the transition state of the gas-phase protolysis RuO(NH2)2F2 + NH3 → RuO(NH2)3F + HF, singlet path
functional: ωB97X-V
distance between the H and F atoms of the bond being made: 1.24 Å
MBO(H···F) for the bond being formed: 0.40